Calculated properties

At the r2SCAN+rVV10 level, the reaction Sn-O + H2O → Sn-OH + H-O of one molecule with one Sn-O bond in SnO2 glass (product state at one 2.05 Å bond chosen for a low-energy transition state, attacked Sn bonded to 5 O, leaving O bonded to 3 Sn at 106° and 126° to that bond) (remark: a learned potential made the glass; other bonds change too; the attacked bond doesn't fully break) shows a d(Sn–O) between the attacked and leaving atoms of 2.29 Å, a separation between the Sn under attack and the incoming molecule's O of 2.23 Å, a distance between the attacking molecule's oxygen and the transferring hydrogen of 1.91 Å and an O(leaving)–H(transferred) distance of 0.98 Å.